Calculated properties

HSE06 hybrid DFT run on MgHgTe2 in I-42d finished: smallest vertical energy difference, up to 5 eV, between the electron band and the next band near the conduction band edge in HSE06 = 1.23 eV
HSE06 hybrid DFT run on Sn2GeN4 in Fd-3m finished: smallest vertical energy difference, up to 5 eV, between the electron band and the next band near the conduction band edge in HSE06 = 0.46 eV
HSE06 hybrid DFT run on Hg5Al2Te8 in I-4m2 finished: smallest vertical energy difference, up to 5 eV, between the electron band and the next band near the conduction band edge in HSE06 = 0.45 eV